At the r2SCAN level, Th2CoSi3 (Fmmm) shows a shear modulus of elasticity of 83 GPa and an elastic modulus of 206 GPa.

At the r2SCAN level, LaCuGe (P-6m2) shows a shear modulus of elasticity of 45 GPa and an elastic modulus of 114 GPa.

According to r2SCAN, LiCr4N5 (P-1) has a shear modulus of elasticity of 155 GPa and an elastic modulus of 379 GPa.

According to r2SCAN+rVV10, BiSi3Te6 (C2/m) has a shear modulus of elasticity of 11 GPa and an elastic modulus of 29 GPa.

At the r2SCAN+rVV10 level, K2Ca5S2 (P-3m1) shows a shear modulus of elasticity of 7 GPa and an elastic modulus of 18 GPa.

At the r2SCAN level, Ru3B2 (P63/mmc) shows a shear modulus of elasticity of 163 GPa and an elastic modulus of 419 GPa.

At the r2SCAN+rVV10 level, CsSc4O2N3 (R-3m) shows a shear modulus of elasticity of 100 GPa and an elastic modulus of 247 GPa.

At the r2SCAN level, beta-osmium tetraphosphide (P-1) shows a shear modulus of elasticity of 126 GPa and an elastic modulus of 304 GPa.

According to r2SCAN, Ba23Pb(BO3)8P8 (P3m1) has a shear modulus of elasticity of 28 GPa and an elastic modulus of 71 GPa.

At the r2SCAN level, La7Sc8ThO24 (P-1) shows a shear modulus of elasticity of 81 GPa and an elastic modulus of 209 GPa.

According to r2SCAN, Th3Ni13B2 (P6/mmm) has a shear modulus of elasticity of 76 GPa and an elastic modulus of 199 GPa.

At the r2SCAN+rVV10 level, CuGeSbTe (P3m1) shows a shear modulus of elasticity of 22 GPa and an elastic modulus of 59 GPa.